Calculated properties

## amorphous Ta₂O₅ with 4.7 OH per 100 Å² of surface, reaction O-H* + Hf(NMe2)4 → O-Hf(NMe2)3* + HNMe2 (Hf(NMe2)4 = tetrakis(dimethylamido)hafnium) at a full inhibitor layer of acetylacetone (enol) (bound by Hacac + OH* → C5H7O2* + H2O; 3.1 per nm²), less one molecule per cell,, 1.27 nm² surface unit cell, gas-phase pressure of 10 Pa
transition-state theory on r2SCAN+rVV10 results
remark: not checked against measurements; one patch of a glass that a learned potential made; other bonds change too; the slab has a lower form; with estimated vibrations
log10 of the net rate per site in s⁻¹, ignoring competing reactions (150 °C): 4.1
log10 of the net rate per site in s⁻¹, ignoring competing reactions (250 °C): 4.1
log10 of the net rate per site in s⁻¹, ignoring competing reactions (350 °C): 4.0

## clean (100)-oriented TiN surface, reaction Hf(OiPr)4 → Hf(OiPr)3* + OiPr* (Hf(OiPr)4 = tetraisopropoxohafnium), 1.78 nm² surface unit cell, gas-phase pressure of 10 Pa
transition-state theory on optB88-vdW//r2SCAN+rVV10 results
remark: r2SCAN+rVV10 missed its lab check on sticking probabilities; the product can fall back, so it assumes a further step that takes 1 s; with estimated vibrations
log10 of the net rate per site in s⁻¹, ignoring competing reactions (150 °C): -14.8
log10 of the net rate per site in s⁻¹, ignoring competing reactions (250 °C): -12.1
log10 of the net rate per site in s⁻¹, ignoring competing reactions (350 °C): -10.2
log10 of the net rate per site in s⁻¹, ignoring competing reactions (450 °C): -8.8